Simulation summary

TiO2 [P6222] | DFT (PBE) | magnetic moment per atom 0.00 μB/atom
tetragonal La2Mn7O10 [I-4m2] | r2SCAN+U | atomic volume 13.9 Å3/atom
monoclinic Ta3WC3 [P2/m], spin-unpolarized | DFT (r2SCAN) | atomic volume 12.0 Å3/atom
orthorhombic NaReO4 [Cmcm] | hybrid DFT (HSE06) | calculated E_g (direct) 5.80 eV
cubic MgMnCu4 [F-43m] | DFT (r2SCAN) | mass density 6.83 g/cm^3 | ΔE vs. competing phases 19 meV per atom | energy of cohesion 3.49 eV per atom | DOS(E_F) 0.44 per eV per atom
orthorhombic CoZrF6 [Amm2] | r2SCAN+U | mass density 3.32 g/cm^3 | ΔE vs. competing phases 117 meV per atom
orthorhombic Fe2OF4·4H2O [Immm] | r2SCAN+U+rVV10 | max. atomic moment 3.77 μB | magnetization 0.00 T | magnetic energy difference ΔE = E_other − E_FM (lowest-energy other order) -219 meV per magnetic atom
tetragonal Sr2MnO4 [I4/mmm] | r2SCAN+U | magnetic moment per atom 0.00 μB/atom